| Formula | System | Method | Remark | Initial-state Si 2p binding-energy shift from the perfect crystal (mean over 3 atoms 2.3 Å from the defect's centre) [eV] | Initial-state Si 2p binding-energy shift from the perfect crystal (one atom 2.6 Å from the defect's centre) [eV] | Initial-state Si 2p binding-energy shift from the perfect crystal (mean over 6 atoms 3.7 Å from the defect's centre) [eV] | Initial-state Si 2p binding-energy shift from the perfect crystal (mean over 3 atoms 3.9 Å from the defect's centre) [eV] | Initial-state Si 2p binding-energy shift from the perfect crystal (mean over 3 atoms 4.0 Å from the defect's centre) [eV] |
|---|---|---|---|---|---|---|---|---|
| Si-I | nearest-neighbor B_Si–Cᵢ pair, charge state +1 | r2SCAN | such values missed their lab check; one k-point can split like atoms by about 0.3 eV; the frozen core may make Si's shifts 10 to 20% too large | 1.10 | 0.26 | 0.40 | 0.35 | 0.26 |